First-principles data

| compound | space group | system | method | density of states within about 0.2 eV of the Fermi level [states/eV per atom] |
|---|---|---|---|---|
| Ni6BSn2 (111) | No. 225 | 8.7 Å thick | r²SCAN | 0.604 |